We ran HISS on a Si vacancy with added H near the interface of SiO2 on the polar faces of 4H-SiC (3.2 Å into the 4H-SiC from its (0001) silicon-face interface with SiO2 (interface 1)) (remark: one site in one model; a metastable level in HSE06; the passivant doesn't stay bonded at the defect; the defect moves or rebonds away from this site; the same calculation in HSE06 missed its lab check) and found that its transition level above valence band of 4H-SiC (+3/+2) is 0.71 eV.